Computed values

According to r2SCAN (our DFT code, on VASP's structure, k points: 4), substitutional B on Si site 1 of plane 2, with 4 Si nearest neighbors, in sample 23 of an amorphous Ti₀.₅₀Si₀.₅₀ contact to Si has an energy change on segregation from the bulk of -0.68 eV and an electron barrier height shift of 0.170 eV.